Simulation summary

According to r²SCAN+rVV10, Na₄In₃AlTe₈ [Cc, No. 9] has a net moment of 0.00 μB per atom.
According to r²SCAN, KGa₂(N₃)N₂ [Cmc2₁, No. 36] has a net moment of 0.00 μB per atom.
At the HSE06 level, Ba3MgTiWO9 [P63mc] shows a net moment of 0.00 μB per atom.
According to PBEsol, MoBO₃ [R-3c, No. 167] has a net moment of 0.00 μB per atom.
At the HSE06 level, Li3Sr3La5O12 [Pm] shows a net moment of 0.00 μB per atom.
According to r²SCAN, Fe2IrH6 [P21/c] has a net moment of 0.00 μB per atom.
At the r²SCAN level, KNaTlBi [P4/nmm] shows a net moment of 0.00 μB per atom.
At the r²SCAN level, Y₈P₃S₄ [C2/m, No. 12] shows a net moment of 0.00 μB per atom.
According to r²SCANh, Rb₂BaHf₄Ge₃O₁₆ [Cm, No. 8] has a net moment of 0.00 μB per atom.
According to r²SCAN, D03 Cu₃Al has a net moment of 0.00 μB per atom.
According to OFR2, ErPtGa5 [P4/mmm] (remark: 4f moments left out) has a net moment of 0.00 μB per atom.
At the r²SCAN+rVV10 level, BeAl2S4 [Fd-3m] shows a net moment of 0.00 μB per atom.
According to r²SCAN+rVV10, NaSrHgBi [Amm2, No. 38] has a net moment of 0.00 μB per atom.
According to r²SCAN, Pb₂GeO₆ [P4₂/mnm, No. 136] has a net moment of 0.00 μB per atom.
At the r²SCAN level, Mg2Si3O8 [C2/m] shows a net moment of 0.00 μB per atom.
According to r²SCAN, Sr₄BiO₇ [P2₁, No. 4] (remark: the magnetic order is undecided) has a net moment of 0.08 μB per atom.